First-principles data

- MgHg2SSe2 (P3m1), on the lattice of MgCd2SSe2: rSCAN calculated band-gap energy 0.00 eV
- LaY3Hf4O14 (R-3m), -0.5% biaxial strain in the (0001) plane: TPSSh calculated band-gap energy 4.63 eV
- C4HN5 (#14): HSE06+D3(BJ) calculated band-gap energy 5.13 eV
- NiFe3O6 (Cmmm), -4.5% uniaxial strain along [001]: HSE06 calculated band-gap energy 0.00 eV